Calculated properties

Formula & Space group & Case & Functional & Lowest q = 0 optical phonon frequency ν$_{opt}$ (minus sign if imaginary) [1/cm] \\
\hline
AgNCO & Cmcm & +1% biaxial strain in the (100) plane & rVV10 & 28.10 \\
Pb1 S1 Se1 Sn1 & Pmm2, no. 25 & - & BEEF-vdW & -103.8 \\